DFT results

rubidium germanium iodide (110) on a strontium chloride (110) substrate was studied in r²SCAN+rVV10, where its work of interfacial separation equals 0.24 J/m^2, its minimum distance across the interface d_min equals 3.21 Å and its interfacial dipole shift equals 0.60 eV.
Within r²SCAN+rVV10, P-3m1 La2O3(0001) on R-3m YOF(0001) is found to have a work of interfacial separation of 1.32 J/m^2, a minimum distance across the interface d_min of 2.43 Å and an interfacial dipole shift of -1.06 eV.
Within r²SCAN+rVV10, TiTc(100) on a RuGe(100) substrate (remark: this method failed a lab check: work of separation) is found to have a work of interfacial separation of 4.34 J/m^2.
Within r²SCAN+rVV10, ytterbium(110) on a zinc germanium phosphide (110) substrate (remark: this method failed a lab check: work of separation) is found to have a work of interfacial separation of 2.56 J/m^2.